First-principles data

Compound  System  Theory  Remark  Log10 of the prefactor in s⁻¹ (including the zero-point term, 900 °C)
a-SiO2 (1 OH per 6 Si, Si36O75H6 supercell)  reaction Si-OH + HBr → Si-Br + H2O of one molecule with one Si-OH bond, at one 1.62 Å bond picked for a low transition state, with the attacked Si bonded to 4 O, and the leaving O to 1 H and 1 Si at an angle of 124° to the bond  transition-state theory on r2SCAN+rVV10  not checked against measurements; the glass is a bond-switching model; no tunnelling or back reaction  11.1